Simulation summary

Q: What does rev-vdW-DF2//r2SCAN+rVV10 give for (cyclopentadienyl)tris(dimethylamido)hafnium adsorbed on a full inhibitor layer of isopropanol (bound by iPrOH → C3H7O* + ½ H2; 4.0 per nm²), less one molecule per cell, on clean W(110) (in-plane cell area 1.48 nm²) (remark: not checked against measurements)?
A: The E_ads of the molecule (negative = bound) is -0.63 eV.

Task: estimate the r2SCAN molecular dynamics result for the recoil ejection of N from the surface of bare cubic TaN(100) (7.99 eV primary knock-on atom N in the topmost position, 5 N–Ta bonds to the slab, directed along the normal toward vacuum, 0.77 nm² cell, 0 K, one simulation).
Answer: force on nitrogen directed back towards the surface at 5.21 fs 2.37 eV/Å, force on nitrogen directed back towards the surface at 10.87 fs 4.18 eV/Å, force on nitrogen directed back towards the surface at 16.46 fs 4.68 eV/Å, force on nitrogen directed back towards the surface at 25.55 fs 2.54 eV/Å, force on nitrogen directed back towards the surface at 38.98 fs 0.84 eV/Å and force on nitrogen directed back towards the surface at 55.73 fs 0.30 eV/Å

Q: What does r2SCAN+rVV10 on rev-vdW-DF2 geometries give for an ordered monolayer of the phosphonic acid C6H7O3P (R-PO(OH)2 → RPO3H* + ½ H2, R = phenyl) on clean Ta(110) (remark: not checked against measurements; a small difference, which magnifies errors)?
A: The ΔE_rxn per additional molecule for a coverage change from 3.72 to 4.35 nm⁻² (exothermic if negative) is -3.1 eV.

Q: What does scalar-relativistic ωB97M-V give for an isolated neutral O–Ta atom pair (pair energy minus the sum of the isolated-atom energies, lowest state found) (remark: not checked against measurements)?
A: The pair interaction energy at an interatomic distance of 0.5 Å is 855.3 eV, the pair interaction energy at an interatomic distance of 0.6 Å is 466.4 eV and the pair interaction energy at an interatomic distance of 0.7 Å is 258.1 eV.

Task: estimate the ωB97M-V/SMD//B3LYP-D4 result for Si–O bond cleavage in the low-k organosilicate cluster model Si(CH₃)(OH)₂–OSiH₃ by two HF molecules in aqueous solution (associative reaction path, 1 M etchant as a preformed complex, 3 added explicit waters) (remark: this method missed its lab check).
Answer: Δ‡G at 25 °C (greatest increase from the reactants or any preceding local minimum) 68.1 kJ/mol and decadic logarithm of the Eyring–Polanyi rate per bond in s⁻¹ at 25 °C with the pre-formed etchant complex at 1 mol dm⁻³ 0.9

Q: What does scalar-relativistic ωB97M-V give for an isolated pair of neutral Mn and Ru atoms (lowest electronic state found, relative to the separate atoms) (remark: not checked against measurements)?
A: The pair interaction energy at an interatomic distance of 0.25 Å is 11166.0 eV, the pair interaction energy at an interatomic distance of 0.3 Å is 7236.5 eV, the pair interaction energy at an interatomic distance of 0.35 Å is 4844.1 eV, the pair interaction energy at an interatomic distance of 0.4 Å is 3377.1 eV, the pair interaction energy at an interatomic distance of 0.45 Å is 2415.3 eV and the pair interaction energy at an interatomic distance of 0.5 Å is 1770.4 eV.

Q: What does PBE0-D3(BJ)//ωB97X-D3(BJ) give for the unimolecular decomposition of TaCl₅(CO)(g) to TaCl₄(CO)(g) and Cl(g) (remark: not checked against measurements)?
A: The BDE(0 K) is 3.41 eV.

Q: What does optB88-vdW//rev-vdW-DF2 give for the surface reaction CH₃CH₂OH(ads) + O(ads) → CH₃CH₂O(ads) + OH(ads) on Ru(0001) (remark: the same calculation in rev-vdW-DF2 missed its lab check)?
A: The Ea relative to separately adsorbed reactants is 0.47 eV.